DFT results

* monoclinic HfO2 (P21/c), magnesium dopant on a hafnium site, net magnetization 2 μB (q = +2), 1 μB (q = +1): DD-r2SCAN (remark: the same atoms are lower as another defect; the host also self-traps holes; from an extrapolated curve; such barriers missed their lab check, and real ones can be far lower) classical barrier for hole capture at charge state +1 (configuration-coordinate diagram) 0.07 eV, hole capture barrier from Marcus theory (initial charge state +1) 0.08 eV
* β-Si3N4, interstitial nitrogen, total magnetization (μB): 1 for q = -2, 0 for q = -3, metastable minimum for q = -2: HSE06 (remark: one charge is never the lowest (negative U); an unsure charge correction; such barriers missed their lab check, and real ones can be far lower) classical barrier for electron capture at charge state -2 (configuration-coordinate diagram) 1.92 eV